Computed values

We ran DFT-r2SCAN on an O vacancy with added Cl near the interface of amorphous SiO2 on amorphous InGaZnO4 (3.3 Å into the amorphous InGaZnO4 from interface 1) (remark: one site in one model; shallow levels aren't counted; includes a wider rearrangement of the stack) and found that its stable charge state across the a-InGaZnO4 band gap is 1 e.
When H_i near the a-Al2O3/a-InGaZnO4 interface (0.5 Å from interface 1 in a-InGaZnO4, bonded to 1 O for q = +1 and to 1 Ga + 1 Zn for q = -1) is calculated with HISS (remark: one site in one model; shallow levels aren't counted), the stable charge state across the a-InGaZnO4 band gap is 1 e.
We ran TASK on H_i near the a-HfO2/a-InGaZnO4 interface (1.0 Å from interface 2 in a-InGaZnO4, bonded to 1 O for q = +1 and to 1 Hf + 1 In for q = -1) (remark: one site in one model; shallow levels aren't counted) and found that its stable charge state across the a-InGaZnO4 band gap is 1 e.